* cubic Fe3Mn (Pm-3n, no. 223): r2SCAN (remark: doubtful: the cell and its end members may not have kept one structure) alloy formation energy referenced to the Pm-3n phases of manganese and iron -1.833 meV/atom